Computed values

r2SCAN run on HoPdBi (space group F-43m), (100) surface, ending in half a plane of Pd over HoBi finished: Pd surface-atom displacement along the outward normal, referenced to the slab center = -0.42 Å
r2SCAN run on cubic Na3PSe4 (space group I-43m), (100) surface, ending in 2 Se over Na3P finished: mean tensile surface stress (τ_11 + τ_22)/2 = 0.7 N/m
r2SCAN run on WFe₄Pt(100) surface (space group F4̄3m), top layer half a plane of Pt, then 2 Fe finished: site-projected magnetic moment of the outermost Fe atoms = 3.00 Bohr magnetons, site-projected magnetic moment of the outermost W atoms = 0.96 Bohr magnetons
HSE06 run on ordered Hf₀.₅Zr₀.₅O₂ (space group Pc), complex formed by substitutional strontium on the hafnium site and substitutional titanium on the hafnium site, modeled as an ordered alloy (remark: the host may rearrange around Sr_Hf–Ti_Hf(+1); a lower state of Sr_Hf–Ti_Hf(+1) may be missing) finished: net spin moment at charge +1 = 1 Bohr magnetons